DFT results

RPBE//r²SCAN+rVV10 predicts that the reaction O-H* + O-Ti(OMe)3* → (O)2Ti(OMe)2* + MeOH (later ligand exchange; following O-H* + Ti(OMe)4 → O-Ti(OMe)3* + MeOH; the grafted Ti is bonded to one O and one OH of the surface) on hydroxylated anatase TiO2(001) with 4.7 terminal OH/nm² (lateral cell area of 1.28 nm²) (remark: r2SCAN+rVV10 missed its lab check on barriers; may be largely strain; other bonds change too) has an energetic span of the reaction path, desorption included (largest rise from any state to a later one) of 1.00 eV. r2SCAN meta-GGA predicts that an O atom (neighbours Ga at 1.93 Å (which has 5 O), Ga at 1.96 Å (4 O), In at 2.10 Å (6 O), In at 2.28 Å (6 O); 3.58 Å from the defect) at an O vacancy (charge +2; the missing O was bonded to 3 Ga; nearest metals Ga at 1.6 Å, Ga at 2.4 Å, Ga at 3.1 Å, In at 3.3 Å and Ga at 3.6 Å) in amorphous In-Ga-O with In:Ga = 1:5 (remark: such values missed their lab check; a learned potential made the glass; includes a lasting rearrangement of the glass) has a ¹⁷O quadrupolar coupling constant C_Q of 3.95 MHz and an electric field gradient asymmetry parameter of 0.16.